Simulation summary

Formula  Symmetry  Functional  Specific surface energy [J/m2]
TiPt8 (110)  #139  r2SCAN meta-GGA  1.90